Computed values

At the ωB97M-V/SMD//B3LYP-D4 level, the first transition state in the aqueous cleavage of the Ge-O bond of Ge(SiH3)3-OH (a cluster model of SiGe) by OH⁻ (3 further explicit waters, etchant at 1 mol/L, associative path; at this point: Ge-O forms and H transfer) shows a Wiberg bond index of the Ge–O bond to the leaving group of 0.65, an intrinsic atomic orbital (IAO) charge on the Ge center of 0.33 e, an IAO partial charge of the leaving oxygen atom of -0.92 e and a bond order (Wiberg) of the nascent Ge–O bond of 0.10.
At the ωB97M-V/SMD//B3LYP-D4 level, the fourth transition state in the aqueous cleavage of the Ge-O bond of Ge(OH)3-OGe(OH)3 (a cluster model of GeO2) by acid hydrolysis with H3O⁺ (6 further explicit waters, etchant at 1 mol/L, associative path; at this point: Ge-O breaks) shows a Wiberg bond index of the Ge–O bond to the leaving group of 0.17, an intrinsic atomic orbital (IAO) charge on the Ge center of 1.76 e and an IAO partial charge of the leaving oxygen atom of -0.82 e.
According to ωB97M-V/SMD//B3LYP-D4, the third intermediate in the aqueous cleavage of the Ge-O bond of Ge(OH)3-OSiH3 (a cluster model of SiGe's oxide) by water (4 further explicit waters, in pure water, associative path; at this point: adduct) has a Wiberg bond index of the Ge–O bond to the leaving group of 0.33, an intrinsic atomic orbital (IAO) charge on the Ge center of 1.74 e and an IAO partial charge of the leaving oxygen atom of -0.84 e.
According to ωB97M-V/SMD//B3LYP-D4, the third transition state in the aqueous cleavage of the Ge-O bond of Ge(OH)-OGeOH (a cluster model of GeO) by water (3 further explicit waters, in pure water, associative path; at this point: Ge-O forms and Ge-O breaks) has a Wiberg bond index of the Ge–O bond to the leaving group of 0.35, an intrinsic atomic orbital (IAO) charge on the Ge center of 0.85 e, an IAO partial charge of the leaving oxygen atom of -0.77 e and a bond order (Wiberg) of the nascent Ge–O bond of 0.08.